First-principles data

When a neutral At vacancy in GeBrAt (P3m1) (supercell of 27 atoms) is calculated with HSE06 (remark: doubtful), the total spin magnetic moment of the cell is 1 Bohr magnetons.
We ran PBEsol on the (001) surface of CdGeO3 (C2/c) (10.5 Å film) and found that its CBM depth below vacuum is 5.26 eV.